DFT results

Calculations on CrPt2Cd (P4/mmm) (+1.2% uniaxial strain along [110]) with hybrid DFT (HSE06) yield a calculated band gap of 0.00 eV.

With DFT (LDA), we obtain for C6H12N2S4 (P-1, No. 2) (remark: doubtful: the gap is so narrow that the bands may be inverted) a hole effective mass (harmonic mean over directions) of 1.431 m₀.

With hybrid DFT (HSE06), we obtain for Na2ZnSiS4 (I-4, No. 82) (under an applied pressure of 2 GPa) a calculated band gap of 4.55 eV.

With DFT-PBEsol, we obtain for the sodium lanthanum tin oxide NaLaSn2O6 (P4/mmm, No. 123) an atomic volume of 13.2 Å³ per atom.

Calculations on Zn2PAs3 (Cmc21, No. 36) with DFT (LDA) (remark: doubtful: it includes the strain energy of another functional's geometry) yield an enthalpy of formation of -0.03 eV/atom.

Calculations on anorpiment (As2S3) with HSEsol yield a calculated lowest direct band-gap energy E_dir of 2.848 eV and a median of the optical transition energies of 6.018 eV. Measurements on As2S3 (phase not stated) find a smallest direct gap of 2.9 eV (single crystal, optical absorption and reflectivity).

Calculations on La2Rh4Si4ON (P4/mmm, No. 123) with MACE-MPA-0 (machine-learned potential) yield an enthalpy of formation of -1.36 eV/atom.

With DFT-PBEsol, we obtain for the barium aluminum titanium oxide BaAl2TiO6 (R32, No. 155) (remark: without LO-TO splitting) an ω_max(Γ) of 788 1/cm.

Calculations on intermetallic Mn3Sn (Fm-3m, No. 225) (-4.5% [001] uniaxial strain) with rVV10 (remark: not the ground state; doubtful) yield an orbital moment m_orb of the most strongly magnetic element of 0.021 μ_B, an elastic strain energy of 6.474 meV per atom and a σ (uniaxial, tension positive) of -4.203 GPa.

With hybrid DFT (HSE06), we obtain for the gold tin antimonide AuSn2Sb3 (Cc, No. 9) a calculated band gap of 0.00 eV.

Calculations on intermetallic V2RhNi8 (C2/m, No. 12) with MACE-MPA-0 (machine-learned potential) yield a lowest zone-centre optic mode frequency (negative when imaginary) of 127.6 1/cm.

With vdW-DF3-opt1, we obtain for intermetallic Ca2NiGa3Al4 (P-4m2, No. 115) a calculated band gap of 0.00 eV.

With DFT-PBEsol, we obtain for TiNb (Pmmn) a near-Fermi-level density of states (DOS, window half-width ≈ 0.2 eV) of 1.710 states/eV per atom, a GH of 15.21 GPa, a Young's modulus (Voigt–Reuss–Hill average) of 44.03 GPa, a ν_VRH of 0.448, an isotropic aggregate VP of 4.826 km/s and a transverse elastic wave velocity in the polycrystal of 1.486 km/s. Experiment gives Ti0.5Nb0.5 (alloy, β, Im-3m) a Young's modulus of 85 GPa (polycrystal, annealed 800 °C, water quenched).

With mBEEF, we obtain for HfTi5Ga4 (P4/m) an atomic volume of 16.7 Å³ per atom.

Calculations on Ga2S2Te (I41md, No. 109) ((110) plane strained biaxially by -2%) with AM05 yield a calculated lowest direct band-gap energy E_dir of 2.090 eV.

Calculations on CaWF6 (Fm-3m) with WC yield a near-Fermi-level density of states (DOS, window half-width ≈ 0.2 eV) of 1.843 states/eV per atom.

With hybrid DFT (HSE06), we obtain for intermetallic HfPd2In (P4/mmm, No. 123) (+1.5% [100] uniaxial strain) (remark: without LO-TO splitting) an ω_max(Γ) of 164 1/cm.

With SevenNet-0 (machine-learned potential), we obtain for intermetallic Ti4FeCo3 (P4/mmm, No. 123) a single-crystal elastic constant C44 of 45.88 GPa, a ν_VRH of 0.398, an isotropic aggregate VP of 5.889 km/s, a transverse elastic wave velocity in the polycrystal of 2.423 km/s and an elastic-constant Debye temperature TD of 345.9 K.

Calculations on the strontium indium silicide Sr4InSi3 (Pmm2, No. 25) with DFT-PBEsol yield an atomic volume of 28.9 Å³ per atom.

Calculations on CaCr2In4 (I4/mmm) with r2SCAN+rVV10 (remark: not the ground state) yield a near-Fermi-level density of states (DOS, window half-width ≈ 0.2 eV) of 0.421 states/eV per atom, a spin polarization near the Fermi level of -5.22 % and a largest local magnetic moment (spin contribution) of 3.941 μ_B.

Calculations on Mg2Hg3Te5 (I-4m2) with TASK yield a me* of 0.11 m₀.

Calculations on the magnesium hafnium tin oxide Mg2Hf2SnO8 (C2/m, No. 12) with B3LYP yield a calculated band gap of 5.74 eV.

Calculations on intermetallic NbMoCo10 (P312, No. 149) (under an applied pressure of 1.5 GPa) with DFT-PBEsol yield a near-Fermi-level density of states (DOS, window half-width ≈ 0.4 eV) of 1.341 states/eV per atom, a spin polarization near the Fermi level of -26.96 % and a largest local magnetic moment (spin contribution) of 1.041 μ_B.

Calculations on the potassium lithium cadmium oxide KLiCdO2 (C2/m, No. 12) with r2SCAN+rVV10 yield an atomic volume of 15.1 Å³ per atom.

Calculations on C8H6Te2 (P21/c, No. 14) with rVV10 yield an atomic volume of 13.3 Å³ per atom.

With evGW0@r2SCAN, we obtain for Rb2PbSe2O8 (R-3m, No. 166) a calculated band gap of 6.53 eV.

With HSE06+D3, we obtain for C4H8N3O4P (P1) a longest P bond length in the first coordination shell of 1.567 Å.

With DFT-PBEsol, we obtain for intermetallic Fe4CoPd2Ni (I4/mmm, No. 139) ((001) plane strained biaxially by +1.2%) an elastic strain energy of 2.615 meV per atom and a mean in-plane stress σ∥ (positive = tensile) of 2.815 GPa.

Calculations on the gold bismuth selenide Au2BiSe (R-3m, No. 166) with PET-OMAD-S (machine-learned potential) yield an atomic volume of 22.4 Å³ per atom.

With evGW@r2SCAN, we obtain for CBr4 (I-42m) a calculated lowest direct band-gap energy E_dir of 6.862 eV and a median of the optical transition energies of 13.81 eV.

Calculations on intermetallic Ti2FePd9 (P4/mmm, No. 123) with EAM (force field) yield a lowest zone-centre optic mode frequency (negative when imaginary) of 63.64 1/cm.

Calculations on CaMg5As4 (P-3m1) with MVS yield a calculated lowest direct band-gap energy E_dir of 2.748 eV.